NbNi2 (No. 71), (001)-plane biaxial strain: +1.2% by LDA+SOC → calculated band gap 0.00 eV
Na2SrSe2 (No. 164) by r2SCAN → one-third of the trace of the high-frequency dielectric tensor 4.012, directionally averaged long-wavelength refractive index 2.003, birefringence n_∥ − n_⊥ relative to the optic axis -0.026
Ca4BiS2I (No. 139) by r2SCAN (remark: without LO-TO splitting) → highest optical phonon frequency at Γ 232 cm-1
Zr3MnO (Pm-3m), -1% uniaxial strain along [110] by CHGNet 0.3.0 (machine-learned potential) → frequency of the lowest Γ-point optical mode (negative values denote imaginary frequencies) 27.16 cm-1